crystal  symmetry  system  theory  distance between the Sn-O neighbours that the load stretches most (at 35.9% shear strain) [Å]
tetragonal tin dioxide (SnO2)  P42/mnm, no. 136  rutile-type, [010] shear of (001) planes, otherwise stress-free  r2SCAN  2.203